DFT results

r²SCAN ΔSCF on r²SCAN+rVV10 geometries predicts that a surface O atom (bonded to H and Zn; accepting 2 H bonds from O; 0.6 Å above the adsorbate-free surface's top heavy atom) beside intact adsorbed EtOH on hydroxylated wurtzite ZnO(0001) with a bridging OH density of 5.6 × 10¹⁴ cm⁻² (coverage 0.92 per nm²) (remark: the slab has an unscreened polarization field; at best metastable, as a reacted form is lower; a bond of the surface opens) has a final-state contribution to the O 1s core-level shift relative to the substrate peak of 1.43 eV.

rev-vdW-DF2//r²SCAN+rVV10 predicts that HfCl4 adsorbed on a full inhibitor layer of (dimethylamino)trimethylsilane (bound by SiMe3(NMe2) → SiC5H14N* + ½ H2; 1.8 per nm²) on clean Pt(111) (1.67 nm² cell) (remark: not checked against measurements; it binds more strongly between the inhibitors) has an adsorption energy for molecular (undissociated) adsorption, negative if favourable of -0.40 eV.

DFT-PBEsol predicts that a single Pd adatom on bare AlN(10-10) (unreacted with the surface) (remark: the same calculation in r2SCAN+rVV10 missed its lab check) has an atomic binding energy to the surface, referenced to the atom in vacuum (positive if bound) of 3.06 eV.

r²SCAN with half a core hole gives an O atom (neighbours Zn at 1.97 Å (which has 4 O), Zn at 1.99 Å (5 O), Zn at 2.00 Å (4 O), Ga at 2.04 Å (5 O)) in amorphous mixed oxide of indium, gallium and zinc in the atomic proportions 3:1:2 (defect-free, quenched sample 2, 1 eV broadening, energy scale calibrated to ZnO's measured peak) (remark: such values missed their lab check; a learned potential made the glass) a leading-edge position of the O K-edge XAS at σ_abs = 0.25 Mb of 532.12 eV, a center of mass of the O K-edge XAS spectrum between 528 and 548 eV of 539.19 eV, an oxygen K-edge absorption peak energy (1st of 4 peaks) of 534.6 eV, a position of the 2nd of 4 oxygen K-edge absorption peaks of 536.8 eV, a hν at O K-edge XAS peak 3 of 4 of 539.8 eV and an energy position of peak 4 of 4 in the O K-edge X-ray absorption near-edge structure of 546.2 eV.

r²SCAN+rVV10 gives a free-standing (110) film of 8 cation layers cut from rutile (P42/mnm) SnO2 (bare) (remark: not checked against measurements) an average bond length of 2-fold coordinated surface O of 1.98 angstrom, an average Bader charge of surface O_2c of -1.21 e, an average bond length of 3-fold coordinated surface O of 2.07 angstrom and an average Bader charge of surface O_3c of -1.26 e.

HSE06-D3(BJ)//r²SCAN+rVV10 predicts that the reaction MoCl5 → MoCl4* + Cl* at a full inhibitor layer of methanesulfonic acid (bound by MeSO3H + OH* → CH3SO3* + H2O; 3.6 per nm²), less one molecule per cell, on amorphous Al₂O₃ with 7.2 OH/nm² (1.11 nm² cell) (remark: not checked against measurements; an unconfirmed saddle; one patch of a glass that a learned potential made; the slab has a lower form) has a TS energy relative to separated reactants of -0.85 eV, a barrier height measured from the adsorbed state of 0.29 eV and a TS energy on the inhibited surface relative to that on the uninhibited surface, each at its best site of 1.11 eV.

DFT-r2SCAN predicts that an O atom (neighbours Ga at 1.90 Å (which has 3 O), Ga at 2.14 Å (4 O), In at 2.19 Å (6 O), In at 2.37 Å (6 O); 2.61 Å from the defect) at an O vacancy (charge 0; the missing O was bonded to 1 In and 2 Ga; nearest metals Ga at 1.6 Å, Ga at 1.9 Å, In at 2.0 Å, Ga at 3.2 Å and In at 3.2 Å) in amorphous In-Ga oxide (In:Ga = 3:1) (remark: such values missed their lab check; a learned potential made the glass) has a ¹⁷O quadrupolar coupling constant C_Q of -2.56 MHz and an electric-field-gradient (EFG) asymmetry η of 0.22.

scalar-relativistic r²SCAN gives an isolated pair of neutral He and Mo atoms (lowest electronic state found, spin-unrestricted) a ⟨S²⟩ value at R = 0.7 Å of 2.01, a ⟨S²⟩ value at R = 0.8 Å of 2.01, a ⟨S²⟩ value at R = 0.9 Å of 6.01, a ⟨S²⟩ value at R = 1 Å of 6.00, a ⟨S²⟩ value at R = 1.1 Å of 6.00 and a ⟨S²⟩ value at R = 1.2 Å of 6.00.

transition-state theory on HSE06-D3(BJ)//r²SCAN+rVV10 predicts that the reaction B(C2H5)3(g) + H* → B(C2H5)2* + C2H6(g) (exchange with a surface group; the molecule's C atom bonds to the surface group's H atom, and the rest of the molecule stays on the surface) at a surface N adatom on H-covered GaN(0001)-2×2 with N adatoms (1.05 nm² cell) (remark: not checked against measurements; a higher saddle may lie on the way) has a log10 of the rate coefficient in s⁻¹ for the barrier crossing out of an intermediate at 700 °C of 5.0, a log10 of the rate coefficient in s⁻¹ for the barrier crossing out of an intermediate at 900 °C of 6.3 and a log10 of the rate coefficient in s⁻¹ for the barrier crossing out of an intermediate at 1100 °C of 7.3.

r²SCAN+rVV10 gives tetrakis(dimethylamido)hafnium adsorbed on a full inhibitor layer of trimethoxy(propyl)silane (bound by Si(nPr)(OMe)3 → SiC5H13O2* + CH2O* + ½ H2; 2.0 per nm²), less one molecule per cell, on clean W(110) (1.48 nm² cell) (remark: the reference layer relaxed to a lower form) a closest approach of the molecule's N to any surface W atom of 2.31 angstrom, a d(Hf_mol···O_inh), shortest of 2.30 angstrom, a Δz of the precursor's Hf from the undisturbed layer's top heavy atom, positive above it of -1.4 angstrom and a net Bader charge of the adsorbed molecule of -0.02 e.

DFT-HSE06 predicts that O-site N in amorphous In-Ga mixed oxide ([In]:[Ga] = 1:1) (at an O site originally bonded to Ga at 1.89 Å, Ga at 1.92 Å, In at 2.16 Å, Ga at 2.20 Å) (remark: a learned potential made the glass; not checked against measurements, and a related check on crystals missed; the RPA puts such levels lower in energy; one site in one model; includes a lasting rearrangement of the glass) has a transition level (+1/−1) below Ec of 0.93 eV.

a collision-limit estimate on PBE0-D3(BJ) predicts that the gas-phase reaction Mg(tBu)2 → Mg(tBu) + tBu (remark: not checked against measurements) has an upper-limit estimate of log10(k∞ / s⁻¹) at T = 200 °C of 1.4, an upper-limit estimate of log10(k∞ / s⁻¹) at T = 300 °C of 4.6 and an upper-limit estimate of log10(k∞ / s⁻¹) at T = 400 °C of 6.9.